DFT results

[r2SCAN meta-GGA] a regular Si atom (as a self-trapping site) near the interface of SiO2 on Si(001), 4.0 Å into the amorphous SiO2 from interface 2, at a site bonded to 4 O (remark: one site in one model; shallow levels aren't counted): most stable charge state over the full Si bandgap = 0.00 e